Relaxed structures from a DFT study of Hf(MeCp)2Me(OMe) adsorbed on amorphous SiO2 with 4.1 Si-CH3 per nm²

They can include metastable forms and reference structures, such as a clean host or a free molecule. Learned potentials proposed many of the starting structures, and made any amorphous part.

A slab (C20H44HfO55Si29), relaxed in r2SCAN+rVV10 with the first 34 atoms held:
149
Lattice="12.0481 0 0 -0.1842 12.0409 0 0 0 35" pbc="T T F"
H 6.495 8.504 5
H 1.397 2.37 5.221
H 5.891 4.253 5.189
H 11.44 11.547 5.236
O 0.269 11.591 5.618
O 0.771 2.226 5.933
O 8.161 3.645 6.092
H 10.633 4.226 6.212
Si 6.606 3.958 6.436
Si 6.571 8.685 6.449
Si 0.771 0.764 6.654
O 7.192 10.182 6.744
H 2.94 4.14 6.884
Si 9.444 3.98 7.027
O 5.941 2.668 7.147
O 7.549 7.546 7.092
O 5.076 8.57 7.086
O 2.237 0.405 7.21
O 6.488 5.182 7.481
O 9.145 0.083 7.704
O 11.695 0.874 7.784
O 9.067 5.368 7.81
O 3.884 10.753 7.875
O 9.703 2.679 7.951
Si 7.654 6.183 7.968
Si 7.948 10.878 8
Si 3.326 0.06 8.346
Si 10.2 1.178 8.301
Si 4.285 9.267 8.312
O 8.806 9.659 8.647
O 2.967 8.441 8.835
O 6.863 11.426 9.101
O 5.329 9.28 9.562
O 2.308 11.819 9.685
Si 2.997 4.305 8.334
O 2.988 5.899 8.48
O 4.468 1.165 8.659
Si 5.355 2.519 8.664
O 4.367 3.746 8.985
O 1.781 3.622 9.167
O 7.331 6.455 9.527
Si 2.85 7.031 9.594
O 6.517 2.625 9.803
O 10.339 1.089 9.901
Si 9.224 9.488 10.205
O 1.422 6.815 10.337
O 10.702 10.052 10.449
O 11.712 3.278 10.582
O 4.148 7.031 10.583
Si 1.284 3.339 10.685
O 9.046 7.976 10.713
Si 7.106 11.458 10.711
O 9.018 3.144 10.817
Si 10.444 2.338 10.931
Si 4.985 8.397 10.917
Si 7.572 2.41 11.015
Si 7.708 7.089 10.962
Si 2.029 0.316 11.133
O 7.926 0.844 11.056
O 8.201 10.356 11.094
O 1.972 1.951 11.213
O 0.349 11.842 11.374
O 6.428 7.96 11.513
O 1.673 4.593 11.675
Si 1.184 6.154 11.808
Si 11.452 10.607 11.768
O 5.888 11.233 11.751
O 3.983 9.252 11.855
O 8.07 5.994 12.071
O 0.307 9.347 12.227
O 2.807 11.669 12.248
O 10.743 1.777 12.403
O 7.034 2.728 12.518
O 11.74 6.192 12.453
O 1.971 7.207 12.787
Si 3.39 10.31 12.935
O 10.408 11.206 12.873
H 10.395 4.31 13.155
H 8.899 3.468 13.255
Si 1.171 8.54 13.335
Si 5.999 11.2 13.412
Si 10.311 0.669 13.505
Si 8.586 5.853 13.621
H 3.658 3.363 13.653
C 9.474 4.241 13.734
H 7.111 9.085 13.708
H 8.318 10.358 13.726
O 8.745 0.983 13.823
O 6.206 0.683 13.94
Si 7.342 1.828 13.88
O 2.272 9.584 13.861
H 2.183 2.443 13.984
Si 11.34 6.626 14.015
O 9.752 6.963 13.991
O 4.566 10.672 13.954
C 7.316 10.099 14.054
H 3.775 1.72 14.316
C 3.196 2.652 14.351
O 0.099 8.004 14.416
H 6.329 5.434 14.514
H 6.747 7.144 14.571
H 9.729 3.936 14.746
C 7.136 6.136 14.73
H 0.325 0.759 14.811
H 11.967 4.349 14.833
C 11.308 0.857 15.031
H 3.341 5.529 15.084
H 7.282 10.102 15.146
C 11.919 5.36 15.234
C 7.131 2.783 15.436
H 2.503 0.107 15.493
H 11.153 1.831 15.498
H 6.095 3.124 15.509
O 3.143 3.183 15.639
H 7.786 3.636 15.571
H 0.878 5.627 15.559
H 4.406 6.829 15.628
H 11.051 0.088 15.762
H 7.403 6.051 15.785
H 2.665 6.982 15.834
C 3.497 6.276 15.868
H 11.284 5.341 16.122
H 5.109 0.941 16.155
H 7.303 2.086 16.26
H 2.609 10.729 16.48
C 2.284 11.771 16.517
H 1.247 11.786 16.854
C 4.629 1.024 17.119
C 3.6 5.644 17.217
H 5.742 5.041 17.326
C 3.345 0.524 17.426
H 0.48 3.635 17.411
H 0.661 1.885 17.537
Hf 3.243 3.086 17.568
C 4.768 5.08 17.794
C 1.027 2.84 17.927
H 1.537 5.796 18.016
C 2.562 5.489 18.157
C 5.149 1.669 18.268
H 6.11 2.154 18.349
C 3.074 0.86 18.776
H 0.743 2.887 18.983
C 4.462 4.662 19.114
H 2.162 0.628 19.305
C 4.185 1.552 19.302
C 3.092 4.891 19.332
H 5.156 4.226 19.815
H 2.538 4.656 20.229
H 4.277 1.935 20.306

A slab (C20H44HfO55Si29), relaxed in r2SCAN+rVV10 with the first 34 atoms held:
149
Lattice="12.0481 0 0 -0.1842 12.0409 0 0 0 35" pbc="T T F"
H 6.495 8.504 5
H 1.397 2.37 5.221
H 5.891 4.253 5.189
H 11.44 11.547 5.236
O 0.269 11.591 5.618
O 0.771 2.226 5.933
O 8.161 3.645 6.092
H 10.633 4.226 6.212
Si 6.606 3.958 6.436
Si 6.571 8.685 6.449
Si 0.771 0.764 6.654
O 7.192 10.182 6.744
H 2.94 4.14 6.884
Si 9.444 3.98 7.027
O 5.941 2.668 7.147
O 7.549 7.546 7.092
O 5.076 8.57 7.086
O 2.237 0.405 7.21
O 6.488 5.182 7.481
O 9.145 0.083 7.704
O 11.695 0.874 7.784
O 9.067 5.368 7.81
O 3.884 10.753 7.875
O 9.703 2.679 7.951
Si 7.654 6.183 7.968
Si 7.948 10.878 8
Si 3.326 0.06 8.346
Si 10.2 1.178 8.301
Si 4.285 9.267 8.312
O 8.806 9.659 8.647
O 2.967 8.441 8.835
O 6.863 11.426 9.101
O 5.329 9.28 9.562
O 2.308 11.819 9.685
Si 2.997 4.305 8.334
O 2.989 5.899 8.478
O 4.468 1.165 8.659
Si 5.354 2.519 8.663
O 4.366 3.745 8.985
O 1.78 3.624 9.168
O 7.33 6.454 9.527
Si 2.849 7.03 9.593
O 6.516 2.624 9.803
O 10.337 1.088 9.901
Si 9.223 9.487 10.205
O 1.421 6.811 10.336
O 10.701 10.048 10.452
O 11.712 3.275 10.582
O 4.147 7.029 10.581
Si 1.283 3.337 10.685
O 9.044 7.974 10.712
Si 7.105 11.457 10.711
O 9.017 3.143 10.818
Si 10.442 2.337 10.932
Si 4.984 8.396 10.916
Si 7.571 2.409 11.016
Si 7.707 7.087 10.962
Si 2.025 0.314 11.133
O 7.925 0.842 11.057
O 8.2 10.355 11.094
O 1.973 1.949 11.212
O 0.343 11.845 11.368
O 6.426 7.958 11.513
O 1.671 4.59 11.677
O 5.885 11.23 11.748
Si 1.181 6.151 11.806
Si 11.45 10.608 11.768
O 3.98 9.25 11.854
O 8.069 5.992 12.07
O 0.311 9.353 12.23
O 2.797 11.662 12.25
O 10.739 1.778 12.404
O 11.736 6.19 12.449
O 7.031 2.726 12.518
O 1.967 7.204 12.787
Si 3.386 10.304 12.935
O 10.407 11.207 12.875
H 10.39 4.303 13.165
H 8.892 3.466 13.26
Si 1.168 8.537 13.336
Si 5.996 11.196 13.409
Si 10.308 0.669 13.507
Si 8.581 5.85 13.622
H 3.619 3.296 13.661
C 9.466 4.237 13.74
H 7.11 9.082 13.706
H 8.316 10.357 13.724
O 8.741 0.983 13.826
O 6.202 0.679 13.936
Si 7.336 1.825 13.88
O 2.274 9.574 13.865
H 2.143 2.375 13.983
Si 11.337 6.622 14.013
O 9.749 6.958 13.992
O 4.564 10.669 13.952
C 7.314 10.097 14.052
H 3.733 1.653 14.323
C 3.154 2.584 14.356
O 0.095 8.001 14.415
H 6.324 5.43 14.502
H 6.737 7.141 14.564
C 7.128 6.134 14.725
H 0.32 0.749 14.819
H 9.716 3.934 14.754
H 11.955 4.341 14.833
C 11.303 0.858 15.034
H 3.305 5.45 15.077
H 7.28 10.1 15.145
C 11.92 5.355 15.229
C 7.115 2.777 15.436
H 2.481 0.035 15.496
H 11.154 1.835 15.496
H 6.074 3.106 15.505
H 0.884 5.616 15.541
O 3.093 3.114 15.644
H 7.76 3.636 15.575
H 4.42 6.715 15.603
H 11.036 0.095 15.769
H 7.388 6.048 15.782
H 2.688 6.934 15.818
C 3.493 6.198 15.853
H 11.295 5.347 16.126
H 5.08 0.885 16.154
H 7.29 2.08 16.26
H 2.582 10.662 16.492
C 2.258 11.706 16.522
H 1.221 11.724 16.856
C 4.601 0.966 17.12
C 3.582 5.576 17.207
H 5.72 4.963 17.336
C 3.318 0.462 17.429
H 0.445 3.57 17.431
H 0.628 1.82 17.566
Hf 3.209 3.023 17.572
C 4.744 5.01 17.797
C 0.995 2.778 17.948
H 1.514 5.743 17.991
C 2.537 5.433 18.141
C 5.121 1.611 18.268
H 6.081 2.099 18.347
C 3.049 0.797 18.779
H 0.717 2.831 19.006
C 4.426 4.604 19.118
H 2.139 0.562 19.31
C 4.159 1.492 19.303
C 3.056 4.842 19.325
H 5.113 4.172 19.828
H 2.494 4.622 20.22
H 4.251 1.878 20.306

The free adsorbate (C14H20HfO), relaxed in r2SCAN+rVV10:
36
C14H20HfO
Hf -0.085 0.094 0.387
C 1.42 -1.838 -0.209
C 0.166 -2.43 0.078
C -0.727 -3.148 -0.883
C -0.096 -2.2 1.45
C 0.986 -1.481 2.006
C 1.928 -1.253 0.974
H 1.899 -1.823 -1.178
H -1.12 -4.062 -0.435
H -0.185 -3.423 -1.787
H -1.583 -2.537 -1.182
H -0.98 -2.522 1.978
H 1.078 -1.172 3.035
H 2.87 -0.739 1.075
C 1.551 1.961 0.714
C 0.559 2.508 -0.138
C 0.748 2.936 -1.554
C -0.641 2.557 0.599
C -0.387 2.092 1.916
C 0.972 1.739 1.993
H 2.584 1.798 0.445
H 0.996 3.999 -1.606
H -0.16 2.772 -2.135
H 1.558 2.383 -2.032
H -1.599 2.877 0.214
H -1.115 2.009 2.708
H 1.481 1.347 2.859
C -2.216 -0.197 1.073
H -2.833 0.648 0.753
H -2.646 -1.101 0.628
H -2.336 -0.29 2.157
C -0.414 -0.316 -2.819
O -0.465 0.131 -1.507
H -0.028 0.467 -3.483
H -1.415 -0.59 -3.17
H 0.232 -1.198 -2.924
